First-principles data

r2SCAN+rVV10 gives PbSb2Te4 (R-3m) a mean Bader basin volume (Pb) of 27.3 Å³, a mean Bader basin volume (Sb) of 26.0 Å³ and a mean Bader basin volume (Te) of 38.3 Å³. DFT (r2SCAN) gives SnTiSe2 (R-3m) a sizes of spin moments (with spin-orbit coupling, Ti) of 0.34 μB. hybrid DFT (HSE06) predicts that Ce2LaNa3Se6 (C2/m) has a calculated least direct gap of 3.09 eV. DFT (r2SCAN) predicts that rhombohedral indium oxide has a field gradient Vzz (In) of 4.52 ×10²¹ V/m², a field gradient's asymmetry (In) of 0.00, a quadrupole coupling size (In) of 84.4 MHz, a highest NQR line (In) of 14.1 MHz, a field gradient Vzz (O) of -4.30 ×10²¹ V/m² and a field gradient's asymmetry (O) of 0.55. r2SCAN+rVV10 gives K3Cs2H5 (C2/m) a field gradient Vzz (Cs) of -1.99 ×10²¹ V/m², a field gradient's asymmetry (Cs) of 0.04, a quadrupole coupling size (Cs) of 0.165 MHz and a highest NQR line (Cs) of 0.035 MHz. DFT (r2SCAN) predicts that ThMgNa2S4 (P2/m) has a quadrupole coupling size (Th) of 1083 MHz and a highest NQR line (Th) of 290 MHz. r2SCAN+U predicts that PuNa4O5 (I4/m) has a mean Bader charge (Na) of 0.87 e, a mean Bader charge (Pu) of 2.60 e and a mean Bader charge (O) of -1.21 e. r2SCAN+rVV10 gives Rb2NaZn2H5C4O14 (P21/c) a quadrupole coupling size (Na) of 4.59 MHz, a highest NQR line (Na) of 2.36 MHz, a field gradient Vzz (Zn) of -2.02 ×10²¹ V/m², a field gradient's asymmetry (Zn) of 0.71, a quadrupole coupling size (Zn) of 5.96 MHz and a highest NQR line (Zn) of 1.66 MHz. DFT (r2SCAN) predicts that Zn9Ir2La3 (Immm) has a mean Bader charge (La) of 1.43 e, a mean Bader charge (Ir) of -1.28 e and a mean Bader charge (Zn) of -0.19 e. DFT (r2SCAN) gives BiAg3O3 (I41) an electron mass (in the ab plane) of 2.3 m_e and an electron mass (along c) of 1.0 m_e. r2SCAN+rVV10 predicts that C12H10Co2O11S2 (C2/c) has an electrons per atom (filled shells, Co 3d) of 7.2, a band centre from the valence band top (filled shells, Co 3d) of -1.91 eV, an electrons per atom (filled shells, H 1s) of 0.5, a band centre from the valence band top (filled shells, H 1s) of -7.74 eV, an electrons per atom (filled shells, C 2p) of 2.3 and a band centre from the valence band top (filled shells, C 2p) of -5.62 eV. DFT (r2SCAN) predicts that Au5Ag4 (I4/mmm) has a mean interband ε2 from 800 to 2500 nm of 15.